DFT results

* amorphous InGaZnO4, Ga atom (bonded to 4 O; 3.53 Å from the defect) at an O vacancy holding two H (charge 0; as two H on metals; the missing O was bonded to 2 In and 1 Ga; nearest metals In at 2.0 Å, Ga at 2.0 Å, In at 2.9 Å, Ga at 3.6 Å and Ga at 3.9 Å): DFT-r2SCAN (remark: not checked against measurements; a learned potential made the glass; includes a lasting rearrangement of the glass; with the core hole its sign may differ) initial-state gallium 1s core-electron binding energy minus its mean value in the film without defects 0.06 eV, initial-state Ga 1s core-level binding energy shift relative to the same atom in the defect-free structure 0.51 eV